Formula, Case, Theory, Remark, Result
Hf_Si substitutional defect near the interface of Hf0.5Zr0.5O2(100) in its orthorhombic phase on amorphous SiO2, "2.1 Å into the amorphous SiO2 from interface 2, at a site bonded to 4 O", HSE06, one site in one model; a metastable level; includes a wider rearrangement of the stack; involves a charge at which the stack's own anions bond to each other; not converged with the cell's size; its depth differs with its charge; this method missed its lab check; includes rebonding, vertical level above valence band of orthorhombic Hf0.5Zr0.5O2 (charge +3 to +2) 3.05 eV; relaxation energy after the vertical transition (charge +3 to +2) 1.79 eV; mass-weighted displacement ΔQ between the charge states (+3/+2) 6.1 amu^½ Å
O vacancy near the interface of orthorhombic Hf0.5Zr0.5O2(100) on amorphous Al2O3, "2.8 Å into the orthorhombic Hf0.5Zr0.5O2 from interface 2, at a site bonded to 2 Hf + 2 Zr", HSE06, one site in one model; this method missed its lab check; includes rebonding, vertical level above valence band of orthorhombic Hf0.5Zr0.5O2 (charge +2 to +1) 5.20 eV; relaxation energy after the vertical transition (charge +2 to +1) 1.38 eV; vertical level above valence band of orthorhombic Hf0.5Zr0.5O2 (charge +1 to +2) 2.34 eV; relaxation energy after the vertical transition (charge +1 to +2) 1.47 eV; mass-weighted displacement ΔQ between the charge states (+2/+1) 5.0 amu^½ Å